First-principles data

HSEsol gives a neutral Br vacancy in Fr2AgBiBr6 [Fm-3m] a formation energy of a vacancy of the most electronegative species of 2.35 eV and a net magnetic moment of the vacancy supercell relative to the pristine supercell of 1 Bohr magnetons.